Computed values

compound	case	functional	remark	result
amorphous SiO2 with 4.1 OH per nm²	reaction [C2H3O2]* + Ru(acac)2(CO)2 → [C2H3O2]Ru(acac)2(CO)* + CO (Ru(acac)2(CO)2 = bis(acetylacetonato)dicarbonylruthenium) at a full inhibitor layer of acetic acid (bound by AcOH + OH* → C2H3O2* + H2O; 3.4 per nm²), less one molecule per cell,, 1.45 nm² cell, gas at 10 Pa	transition-state theory on optB88-vdW//r2SCAN+rVV10	not checked against measurements; an unconfirmed saddle; one patch of a glass that a learned potential made; the slab has a lower form; with estimated vibrations	lg(k/s⁻¹) for the reaction starting from the adsorbed state, 250 °C -13.0
O-site N dopant in a-InGaZnO$_4$	at an O site originally bonded to Ga at 1.92 Å, Zn at 2.00 Å, Ga at 2.11 Å, In at 2.25 Å	HSE06 (relaxed in HSE06)	a learned potential made the glass; not checked against measurements, and a related check on crystals missed; one site in one model	effective two-electron correlation energy (U_eff) -0.31 eV